Simulation summary

The band of the symmetric Si-O stretch of O bonded to C and Si (mixed with the Si-C stretch of CH2 bonded to C and Si; one mode per cell) at the reacting site after the step O-H* + Si(nPr)(OMe)3 → O-Si(nPr)(OMe)2* + MeOH on amorphous SiO2 with 4.1 OH per nm² (1.5 nm² cell) was studied in rev-vdW-DF2 (remark: not checked against measurements; one small patch, and a learned potential made the glass; the product may have lower forms), where its absolute IR intensity A per cell (E-field perpendicular to the surface) equals 55 km/mol.